DFT results

Within rev-vdW-DF2, the band of the Ge-H stretch of GeH bonded to three Ge (4 modes per cell) at the reacting site before the step Ge-H* + Hf(NMe2)4 → Ge-Hf(NMe2)3* + HNMe2 on Ge(100)-(2×1):H with one H bonded to each Ge of every dimer (in-plane cell area of 1.3 nm²) is found to have a d_avg of the bonds involved in the stretching mode of 1.557 Å.

The band of the symmetric C-H stretch of CH2 bonded to two C (mixed with the symmetric C-H stretch of CH2 bonded to C and Si; one mode per cell) at the reacting site after the step Si-H* + Si(nPr)(OMe)3 → Si-Si(nPr)(OMe)2* + MeOH on Si(100)-(2×1):H with one H bonded to each Si of every dimer (in-plane cell area of 1.2 nm²) was studied in PBEsol (remark: the product may have lower forms), where its d_avg of the bonds involved in the stretching mode equals 1.110 Å.

The band of the O-H stretch of weakly hydrogen-bonded OH bonded to Si (3 modes per cell) at the reacting site before the step O-H* + Si(nPr)(OMe)3 → O-Si(nPr)(OMe)2* + MeOH on α-cristobalite SiO2(101) with 4.9 single silanols per nm² (1.6 nm² cell) was studied in r2SCAN+rVV10, where its d_avg of the bonds involved in the stretching mode equals 0.968 Å, its Cartesian harmonic force constant k coupling the two atoms along their bond equals 47.1 eV/Å² and its hydrogen-bonding distance r(H···O) equals 2.30 Å.

Within rev-vdW-DF2, the band of the C-H stretch of CH3 bonded to N (the highest in wavenumber of 3 such; 3 modes per cell) at the reacting site after the step N-H* + Hf(NMe2)4 → N-Hf(NMe2)3* + HNMe2 on β-Si₃N₄(0001) with NH₂ and NH coverages of 6.0 and 6.0 nm⁻² (in-plane cell area of 1.5 nm²) (remark: the product may have lower forms) is found to have a d_avg of the bonds involved in the stretching mode of 1.101 Å.

The band of the O-H stretch of OH bonded to two Hf (the 2nd highest in wavenumber of 3 such; 2 modes per cell) on amorphous HfO2 with 6.7 OH per nm² (1.2 nm² cell) was studied in PBEsol (remark: one small patch, and a learned potential made the glass), where its d_avg of the bonds involved in the stretching mode equals 0.972 Å.

Within rev-vdW-DF2, the band of the Si-H stretch of SiH bonded to three C (2 modes per cell) at the reacting site before the step H* + H* → H2(g) (at two neighbouring atoms of a step's edge (Si-H and Si-H); with very narrow terraces) on 4H-SiC(0001̄) with bilayer steps and hydrogen termination (in-plane cell area of 2.6 nm²) is found to have a d_avg of the bonds involved in the stretching mode of 1.508 Å.

Within PBEsol, the band of the O-H stretch of OH bonded to two Al and Hf (one mode per cell) at the reacting site after the step O-H* + Hf(OMe)4 → O-Hf(OMe)3* + MeOH on hydroxylated α-Al₂O₃(0001) with a bridging OH density of 15.3 nm⁻² (in-plane cell area of 1.4 nm²) (remark: the product may have lower forms) is found to have a d_avg of the bonds involved in the stretching mode of 0.980 Å.